α-cristobalite SiO$_2$(101) with 4.9 Q3 silanols (single Si-OH) per nm², reaction Al-O-H* + Hf(NMe2)4 → Al-O-Hf(NMe2)3* + HNMe2 (next cycle's ligand exchange; following O-H* + AlMe3 → O-AlMe2* + CH4 and then O-AlMe2* + H2O → O-AlMe(OH)* + CH4 and then O-AlMe(OH)* + H2O → O-Al(OH)2* + CH4; the grafted Al is bonded to one O and one OH of the surface), surface supercell of 1.63 nm²; ωB97M-V//r2SCAN+rVV10 (remark: r2SCAN+rVV10 missed its lab check on barriers; a barrierless path may exist; a higher saddle may lie on the way; a lower path may exist; other bonds change too; the starting surface has a lower form); forward reaction barrier from the adsorbed state: 0.71 eV; transition-state energy relative to the separated reactants: -1.44 eV; reverse activation energy from the adsorbed products: 0.92 eV